* α-PbO$_{2}$-type TiO$_{2}$ supercell (8 formula units) containing 4 Sn on the Ti sublattice, space group P1, single quasi-random configuration, relaxed stress-free cell: r2SCAN+rVV10 (remark: not checked against measurements; the α-PbO2-type cell's phonons weren't tested) min(a, b, c) 4.641 Å, second-longest unit-cell edge 5.045 Å, longest cell parameter 5.631 Å, V$_{cell}$/Z 32.96 Å^3, largest atomic shift from an ideal position 0.13 Å
* wurtzite MgO with 12 Be for Mg in 16 formula units, lowest arrangement found, stress-free, space group Pmn21: r2SCAN+rVV10 (remark: not checked against measurements; the wurtzite cell's phonons weren't tested) min(a, b, c) 2.843 Å, second-longest unit-cell edge 2.855 Å, longest cell parameter 4.502 Å, V$_{cell}$/Z 15.80 Å^3, largest atomic shift from an ideal position 0.25 Å
* anatase TiO$_{2}$ supercell of 8 formula units with 4 In and 4 Sb substituting for Ti, lowest-energy config. found, stress = 0, SG I$\bar{4}$m2: r2SCAN+rVV10 (remark: not checked against measurements) min(a, b, c) 3.950 Å, second-longest unit-cell edge 3.950 Å, longest cell parameter 10.549 Å, V$_{cell}$/Z 41.15 Å^3, largest atomic shift from an ideal position 0.24 Å
* hexagonal 4H-PbTiO$_{3}$, stress-free, space group Cmc21: r2SCAN+rVV10 (remark: not checked against measurements; functionals give different forms of the 4H hexagonal cell; the 4H hexagonal cell's phonons weren't tested) min(a, b, c) 5.532 Å, second-longest unit-cell edge 5.807 Å, longest cell parameter 9.620 Å, V$_{cell}$/Z 67.93 Å^3, largest atomic shift from an ideal position 0.86 Å
* α-PbO$_{2}$-type TiO$_{2}$ co-doped with 1 Sc on Ti sites and 1 Cl on O sites in 8 formula units, lowest-energy configuration found, zero stress, space group P1: r2SCAN+rVV10 (remark: not checked against measurements; the α-PbO2-type cell's phonons weren't tested) min(a, b, c) 4.683 Å, second-longest unit-cell edge 4.983 Å, longest cell parameter 5.617 Å, V$_{cell}$/Z 32.69 Å^3, largest atomic shift from an ideal position 0.42 Å
* anatase-phase TiO$_{2}$ in which 1 La and 1 V replace Ti atoms in a cell of 8 formula units, lowest in energy of the arrangements tried, relaxed to σ$_{ij}$ = 0, Cm space group: r2SCAN+rVV10 (remark: not checked against measurements) min(a, b, c) 3.724 Å, second-longest unit-cell edge 3.815 Å, longest cell parameter 10.556 Å, V$_{cell}$/Z 37.47 Å^3, largest atomic shift from an ideal position 0.67 Å
* α-PbO$_{2}$-type TiO$_{2}$ co-doped with 1 La on Ti sites and 1 F on O sites in 16 formula units, lowest-energy configuration found, zero stress, space group P1: r2SCAN+rVV10 (remark: not checked against measurements; the α-PbO2-type cell is partly reconstructed; the α-PbO2-type cell's phonons weren't tested) min(a, b, c) 4.615 Å, second-longest unit-cell edge 4.959 Å, longest cell parameter 5.540 Å, V$_{cell}$/Z 31.69 Å^3, largest atomic shift from an ideal position 0.56 Å
* brookite TiO$_{2}$ supercell of 16 formula units with 2 Ti replaced by La and 1 O removed, lowest-energy configuration found, zero stress, space group P1: r2SCAN+rVV10 (remark: not checked against measurements; the brookite cell is partly reconstructed; the brookite cell's phonons weren't tested) min(a, b, c) 5.216 Å, second-longest unit-cell edge 5.392 Å, longest cell parameter 9.589 Å, V$_{cell}$/Z 33.70 Å^3, largest atomic shift from an ideal position 1.19 Å
* brookite TiO$_{2}$ alloyed with Te on the Ti sublattice (2 Te per 8 formula units), one quasi-random cell, stress-free, space group Pc: r2SCAN+rVV10 (remark: not checked against measurements; the brookite cell's phonons weren't tested) min(a, b, c) 5.389 Å, second-longest unit-cell edge 5.493 Å, longest cell parameter 9.522 Å, V$_{cell}$/Z 35.23 Å^3, largest atomic shift from an ideal position 0.48 Å
* α-PbO2-type TiO2 with 4 Ga for Ti and 4 Ta for Ti in 8 formula units, lowest arrangement found, stress-free, space group P2/c: r2SCAN+rVV10 (remark: not checked against measurements; the α-PbO2-type cell's phonons weren't tested) min(a, b, c) 4.587 Å, second-longest unit-cell edge 4.963 Å, longest cell parameter 5.565 Å, V$_{cell}$/Z 31.67 Å^3, largest atomic shift from an ideal position 0.05 Å
* baddeleyite-type TiO2 with 4 Hf for Ti in 8 formula units, space group P1, single quasi-random configuration, relaxed stress-free cell: r2SCAN+rVV10 (remark: not checked against measurements; functionals give different forms of the baddeleyite-type cell; the baddeleyite-type cell's phonons weren't tested) min(a, b, c) 4.899 Å, second-longest unit-cell edge 4.975 Å, longest cell parameter 5.338 Å, V$_{cell}$/Z 32.32 Å^3, largest atomic shift from an ideal position 0.40 Å
* brookite TiO2 with 2 Sr for Ti and 2 O vacancies in 8 formula units, lowest-energy configuration found, zero stress, space group P21: r2SCAN+rVV10 (remark: not checked against measurements; the brookite cell is probably only metastable; the brookite cell is partly reconstructed; the brookite cell's phonons weren't tested) min(a, b, c) 5.247 Å, second-longest unit-cell edge 5.416 Å, longest cell parameter 11.050 Å, V$_{cell}$/Z 38.41 Å^3, largest atomic shift from an ideal position 1.52 Å
* α-PbO$_{2}$-type TiO$_{2}$ co-doped with 1 Lu on Ti sites and 1 F on O sites in 8 formula units, lowest-energy configuration found, zero stress, space group P1: r2SCAN+rVV10 (remark: not checked against measurements; the α-PbO2-type cell's phonons weren't tested) min(a, b, c) 4.616 Å, second-longest unit-cell edge 4.951 Å, longest cell parameter 5.531 Å, V$_{cell}$/Z 31.59 Å^3, largest atomic shift from an ideal position 0.27 Å
* α-PbO2-type TiO2 with 4 Al for Ti and 2 O vacancies in 16 formula units, lowest-energy config. found, stress = 0, SG P$\bar{1}$: r2SCAN+rVV10 (remark: not checked against measurements; the α-PbO2-type cell's phonons weren't tested) min(a, b, c) 4.543 Å, second-longest unit-cell edge 4.868 Å, longest cell parameter 5.500 Å, V$_{cell}$/Z 30.32 Å^3, largest atomic shift from an ideal position 0.49 Å
* brookite TiO2 with 2 Mg for Ti and 2 O vacancies in 8 formula units, lowest arrangement found, stress-free, space group P21: r2SCAN+rVV10 (remark: not checked against measurements; the brookite cell is partly reconstructed; the brookite cell's phonons weren't tested) min(a, b, c) 5.140 Å, second-longest unit-cell edge 5.290 Å, longest cell parameter 10.037 Å, V$_{cell}$/Z 33.40 Å^3, largest atomic shift from an ideal position 1.15 Å
* ilmenite-type KNbO3, stress-free, space group R-3: r2SCAN+rVV10 (remark: not checked against measurements; the ilmenite-type cell's phonons weren't tested) min(a, b, c) 5.444 Å, second-longest unit-cell edge 5.444 Å, longest cell parameter 17.493 Å, V$_{cell}$/Z 74.83 Å^3, largest atomic shift from an ideal position 0.27 Å
* Pb-doped α-PbO$_{2}$-type TiO$_{2}$ (1 Pb_Ti + 1 V_O per 12 f.u.), lowest-energy configuration found, zero stress, space group P1: r2SCAN+rVV10 (remark: not checked against measurements; the α-PbO2-type cell is partly reconstructed; the α-PbO2-type cell's phonons weren't tested) min(a, b, c) 4.552 Å, second-longest unit-cell edge 4.929 Å, longest cell parameter 5.511 Å, V$_{cell}$/Z 30.90 Å^3, largest atomic shift from an ideal position 0.73 Å
* brookite TiO$_{2}$ alloyed with Sn on the Ti sublattice (7 Sn per 8 formula units), space group P1, single quasi-random configuration, relaxed stress-free cell: r2SCAN+rVV10 (remark: not checked against measurements; the brookite cell's phonons weren't tested) min(a, b, c) 5.434 Å, second-longest unit-cell edge 5.688 Å, longest cell parameter 9.573 Å, V$_{cell}$/Z 36.98 Å^3, largest atomic shift from an ideal position 0.14 Å
* anatase TiO$_{2}$ supercell of 8 formula units with 2 Sc and 1 W substituting for Ti, lowest in energy of the arrangements tried, relaxed to σ$_{ij}$ = 0, Cm space group: r2SCAN+rVV10 (remark: not checked against measurements) min(a, b, c) 3.823 Å, second-longest unit-cell edge 3.830 Å, longest cell parameter 9.776 Å, V$_{cell}$/Z 35.78 Å^3, largest atomic shift from an ideal position 0.15 Å
* α-PbO2-type TiO2 with 1 Dy for Ti and 1 Ta for Ti in 8 formula units, lowest arrangement found, stress-free, space group C2: r2SCAN+rVV10 (remark: not checked against measurements; the α-PbO2-type cell is partly reconstructed; the α-PbO2-type cell's phonons weren't tested) min(a, b, c) 4.646 Å, second-longest unit-cell edge 4.973 Å, longest cell parameter 5.417 Å, V$_{cell}$/Z 31.23 Å^3, largest atomic shift from an ideal position 0.69 Å
* brookite TiO$_{2}$ alloyed with Ge on the Ti sublattice (6 Ge per 8 formula units), one quasi-random cell, stress-free, space group Pc: r2SCAN+rVV10 (remark: not checked against measurements; the brookite cell's phonons weren't tested) min(a, b, c) 5.039 Å, second-longest unit-cell edge 5.317 Å, longest cell parameter 8.889 Å, V$_{cell}$/Z 29.77 Å^3, largest atomic shift from an ideal position 0.07 Å
* anatase TiO2 with 2 Dy for Ti and 1 O vacancy in 16 formula units, lowest arrangement found, stress-free, space group P1: r2SCAN+rVV10 (remark: not checked against measurements; the anatase cell is probably only metastable) min(a, b, c) 3.805 Å, second-longest unit-cell edge 3.807 Å, longest cell parameter 9.918 Å, V$_{cell}$/Z 35.92 Å^3, largest atomic shift from an ideal position 0.58 Å
* anatase TiO2 with 1 Gd for Ti and 1 interstitial H in 8 formula units, lowest arrangement found, stress-free, space group P1: r2SCAN+rVV10 (remark: not checked against measurements) min(a, b, c) 3.760 Å, second-longest unit-cell edge 3.781 Å, longest cell parameter 10.196 Å, V$_{cell}$/Z 36.22 Å^3, largest atomic shift from an ideal position 0.84 Å
* wurtzite MgO with 4 Be for Mg in 16 formula units, space group P1, single quasi-random configuration, relaxed stress-free cell: r2SCAN+rVV10 (remark: not checked against measurements; the wurtzite cell's phonons weren't tested) min(a, b, c) 3.128 Å, second-longest unit-cell edge 3.167 Å, longest cell parameter 4.810 Å, V$_{cell}$/Z 20.57 Å^3, largest atomic shift from an ideal position 1.24 Å